First-principles data

Within r2SCAN ΔSCF, antisite Zn on the Ga sublattice complexed with a missing O atom in InGaZnO4 (space group No. 10) (Ga and Zn ordered in rows, charge -1, on the O site with 2 Ga at 1.88 to 2.15 Å and 2 Zn at 1.97 Å, atom: Ga with 5 O at 1.86 to 2.20 Å, 3.3 Å from the defect) (remark: such values missed their lab check, which had only other elements) is found to have a Ga 2p core-level binding energy shift from the defect-free crystal of -0.48 eV, a Ga 2p initial-state CLS vs. defect-free bulk of -0.46 eV and a final-state contribution to the Ga 2p core-level shift relative to the perfect crystal of -0.02 eV.
Within LAK ΔSCF on r2SCAN geometries, a Ga atom (neighbours O at 1.87, 1.88, 2.09 and 2.10 Å; H at 1.62 Å; nearest metal Ga at 3.03 Å; 1.62 Å from the defect) at an O vacancy holding two H (charge 0; as two H on metals; the missing O was bonded to 3 Ga; nearest metals Ga at 1.8 Å, Ga at 1.8 Å, Ga at 2.5 Å, Ga at 3.1 Å and Ga at 3.5 Å) in amorphous Ga2O3 (remark: not checked against measurements; a learned potential made the glass) is found to have a Ga 2p core-level binding energy shift relative to the Ga average in the defect-free film of 0.64 eV.